compound; space group; system; theory; remark; result
ZrTiC; C2/m; (001) surface, 10.8 Å film; r2SCAN meta-GGA; -; electronic DOS in a window of about ±0.2 eV centered on the Fermi energy 0.816 states/eV per atom
niobium selenide Nb3Se2; I4/mmm; 2D sheet, N = 3 layers; HSE06+D3(BJ); -; electronic DOS in a window of about ±0.2 eV centered on the Fermi energy 0.300 states/eV per atom
Ru-Co-Ni compound RuCo2Ni; P-6m2; -; DFT-LDA; -; "electronic DOS in a window of about ±0.2 eV centered on the Fermi energy 1.299 states/eV per atom; avg. Fermi velocity vF 2.698 10⁵ m/s; spin polarization around the Fermi energy -34.86 %; largest on-site spin moment 1.277 μB"
barium copper oxide Ba2Cu3O5; Immm; (0 1 0) face, 7.9 Å thick; DFT (PBEsol); -; electronic DOS in a window of about ±0.2 eV centered on the Fermi energy 0.459 states/eV per atom
Sc-Zr compound ScZr7; Immm; -; r2SCAN+SOC; -; electronic DOS in a window of about ±0.2 eV centered on the Fermi energy 0.657 states/eV per atom
Ti-Ni-Al compound Ti2NiAl; I4/mmm; (1 0 0) face, 4.1 Å thick; HSEsol; -; electronic DOS in a window of about ±0.2 eV centered on the Fermi energy 0.689 states/eV per atom
AgCuAl; P21/m; -; SOGGA; -; electronic DOS in a window of about ±0.2 eV centered on the Fermi energy 0.274 states/eV per atom
Sc-Pd-Ag compound Sc2PdAg; P4/mmm; (1 1 0) face, 14.1 Å thick; DFT (PBEsol); doubtful: the k-mesh, or the interpolation on it, may be too coarse; electronic DOS in a window of about ±0.2 eV centered on the Fermi energy 0.816 states/eV per atom